{"formula": "GaAlCuTi₆", "sg": "P6̄, No. 174", "xc": "r²SCAN", "polycrystalline transverse sound velocity [km/s]": 3.749, "Debye temperature derived from elastic moduli [K]": 490.7}